monoclinic cesium terbium thulium telluride (Cs$_3$TbTm$_2$Te$_6$) [C2/m, no. 12] was studied in r²SCAN+rVV10 shifted to the HSE06 gap, where its refractive index n for 589 nm light polarised normal to (001) equals 2.61, its n$_b$(589 nm) equals 2.80 and its real part of the refractive index for E ∥ a at 589 nm equals 2.80.
Within r²SCAN shifted to the HSE06 gap, orthorhombic indium vanadium oxide (InVO$_4$) [Pnc2, no. 30] is found to have a real part of the refractive index for E ∥ a at 589 nm of 2.48, a n$_b$(589 nm) of 2.48 and a refractive index n$_c$ at 589 nm of 2.25.
rhombohedral cesium sodium thallium antimonide (CsNaTlSb) [R3m, no. 160] was studied in r²SCAN+rVV10 shifted to the HSE06 gap, where its ordinary index n$_o$ at 589 nm (E ⊥ c) equals 4.59 and its refractive index n$_c$ at 589 nm equals 3.13.
orthorhombic barium bismuth sulfide (BaBiS$_3$) [P2$_1$2$_1$2$_1$, no. 19] was studied in r²SCAN+rVV10 shifted to the HSE06 gap, where its real part of the refractive index for E ∥ a at 589 nm equals 3.47, its n$_b$(589 nm) equals 2.88 and its refractive index n$_c$ at 589 nm equals 3.37.